Simulation summary

Compound & System & Theory & Remark & Lowest-energy charge state with the Fermi level at the valence-band maximum of monoclinic HfO$_2$ [e] & Lowest-formation-energy charge state for E$_F$ at the conduction band edge of m-HfO$_2$ [e] \\
\hline
O vacancy with 2 Al substituting for 2 adjacent Hf near the monoclinic HfO$_2$(001)/amorphous SiO$_2$ interface & located in the monoclinic-phase HfO$_2$, 0.2 Å off interface #1 & DFT-r2SCAN & one site in one model; shallow levels aren't counted; a nearby site is lower; a lower state of another sort isn't counted; includes a wider rearrangement of the stack & 1 & -2 \\